Calculated properties

Compound  Space group  Functional  Remark  Energy of mixing from NaNbO3 and LiNbO3 in the R3m structure [meV/atom]
NaLiNb₂O₆  R3m, rhombohedral  DFT (PBEsol)  doubtful: the cell and its end members may not have kept one structure  2.011